First-principles data

| Compound | Case | Functional | Rh-O separation at the saddle point for the dissociating bond [angstrom] | Modulus of the imaginary harmonic frequency of the transition structure on a rigid slab [1/cm] | q_ads(TS), net Bader charge [e] | Change in forward activation energy on including zero-point energy [eV] |
|---|---|---|---|---|---|---|
| dissociation of adsorbed Rh(C₂H₄)(acac) into adsorbed Rh(C₂H₄) and adsorbed acetylacetonate on the (111) surface of Rh | acac: acetylacetonate | rev-vdW-DF2 | 3.04 | 74 | -0.62 | -0.01 |